r2SCAN meta-GGA gives CsCl-type LaIn (Pm-3m) a ρ of 6.80 g/cm3, a cohesive energy of the solid of 3.81 eV/atom and a density of states at the Fermi level of 0.423 per eV per atom. r2SCAN meta-GGA predicts that ordered Sr0.25Ca0.75HfO3 (Pmc21) has a ρ of 7.15 g/cm3, a formation energy with respect to competing phases of 6 meV/atom and a cohesive energy of the solid of 7.03 eV/atom. r²SCAN+D4 predicts that the yttrium copper telluride YCuTe2 (P-3m1) has a ρ of 5.93 g/cm3 and a formation energy with respect to competing phases of 103 meV/atom. r2SCAN meta-GGA predicts that CuZnSc2AlO6 (P2/m) has a ρ of 4.49 g/cm3, a formation energy with respect to competing phases of 37 meV/atom and a cohesive energy of the solid of 5.95 eV/atom. r2SCAN meta-GGA gives Heusler Co2TiGe a ρ of 8.11 g/cm3, a formation energy with respect to competing phases of -51 meV/atom, a cohesive energy of the solid of 4.99 eV/atom and a density of states at the Fermi level of 0.20 per eV per atom. r2SCAN meta-GGA predicts that intermetallic NiPt3Al6 (P3m1) has a ρ of 8.70 g/cm3, a formation energy with respect to competing phases of 9 meV/atom, a cohesive energy of the solid of 5.29 eV/atom and a density of states at the Fermi level of 0.18 per eV per atom. r2SCAN meta-GGA gives the yttrium hafnium tantalum germanide Y2HfTa2Ge4 (P21) a ρ of 9.72 g/cm3, a formation energy with respect to competing phases of -2 meV/atom, a cohesive energy of the solid of 5.89 eV/atom and a density of states at the Fermi level of 0.50 per eV per atom. r2SCAN meta-GGA predicts that intermetallic Sr3LaAl8 (Pmma) has a ρ of 3.44 g/cm3, a formation energy with respect to competing phases of 21 meV/atom, a cohesive energy of the solid of 3.51 eV/atom and a density of states at the Fermi level of 0.29 per eV per atom. r2SCAN meta-GGA gives the vanadium silicide V5Si16 (C2) a ρ of 3.83 g/cm3, a cohesive energy of the solid of 4.78 eV/atom and a density of states at the Fermi level of 0.322 per eV per atom. r2SCAN meta-GGA gives the calcium magnesium selenide CaMg4Se5 (I4/m) a ρ of 4.08 g/cm3, a formation energy with respect to competing phases of 32 meV/atom and a cohesive energy of the solid of 3.77 eV/atom. r2SCAN meta-GGA predicts that the cobalt silicide Co5Si (P-3m1) has a ρ of 8.22 g/cm3, a formation energy with respect to competing phases of 21 meV/atom, a cohesive energy of the solid of 4.86 eV/atom and a density of states at the Fermi level of 0.83 per eV per atom. r2SCAN meta-GGA gives Ba4SnO6 (R-3c) a ρ of 6.36 g/cm3, a formation energy with respect to competing phases of 32 meV/atom and a cohesive energy of the solid of 5.22 eV/atom. r2SCAN meta-GGA gives Y2ThNi2 (Pnnm) a ρ of 7.51 g/cm3, a formation energy with respect to competing phases of 14 meV/atom, a cohesive energy of the solid of 5.01 eV/atom and a density of states at the Fermi level of 0.88 per eV per atom. r²SCAN+rVV10 predicts that RbNaNi2Ir2AlSi3 (P4mm) has a ρ of 6.61 g/cm3, a formation energy with respect to competing phases of 155 meV/atom, a cohesive energy of the solid of 4.92 eV/atom and a density of states at the Fermi level of 0.44 per eV per atom. r2SCAN meta-GGA gives HgZn3P8 (Pc) a ρ of 4.37 g/cm3, a formation energy with respect to competing phases of 2 meV/atom and a cohesive energy of the solid of 2.92 eV/atom. r2SCAN meta-GGA predicts that ordered Mg0.5Zn0.5O (P4/nmm) has a ρ of 5.31 g/cm3, a formation energy with respect to competing phases of 51 meV/atom and a cohesive energy of the solid of 4.47 eV/atom. SCAN predicts that Ba4Sb2O (Pcca) has a ρ of 4.97 g/cm3. r2SCAN meta-GGA predicts that the tantalum mercury nitride Ta9Hg3N4 (P-31m) has a ρ of 15.85 g/cm3, a cohesive energy of the solid of 6.44 eV/atom and a density of states at the Fermi level of 0.32 per eV per atom. r2SCAN meta-GGA predicts that CuGe2N3 (Cmc21) has a ρ of 5.70 g/cm3, a formation energy with respect to competing phases of 104 meV/atom and a cohesive energy of the solid of 4.36 eV/atom. r²SCAN+rVV10 gives the potassium magnesium cadmium iodide K47Mg8Cd2I63 (Pmm2) a ρ of 3.18 g/cm3, a formation energy with respect to competing phases of 57 meV/atom and a cohesive energy of the solid of 2.78 eV/atom. DFT (PBEsol) gives the titanium sulfide Ti7S8 (Amm2) a ρ of 4.43 g/cm3, a formation energy with respect to competing phases of 84 meV/atom and a density of states at the Fermi level of 0.27 per eV per atom. r²SCAN+rVV10 predicts that Cu4NiPt4IrTe11I4 (C2/m) has a ρ of 8.09 g/cm3, a formation energy with respect to competing phases of 81 meV/atom, a cohesive energy of the solid of 3.73 eV/atom and a density of states at the Fermi level of 0.20 per eV per atom. r²SCAN+rVV10 predicts that ordered MgSe0.75S0.25 (I-42m) has a ρ of 3.03 g/cm3, a formation energy with respect to competing phases of 36 meV/atom and a cohesive energy of the solid of 3.80 eV/atom. r2SCAN meta-GGA gives Cu2BeSiTe4 (I-4) a ρ of 5.59 g/cm3, a formation energy with respect to competing phases of 8 meV/atom and a cohesive energy of the solid of 3.37 eV/atom.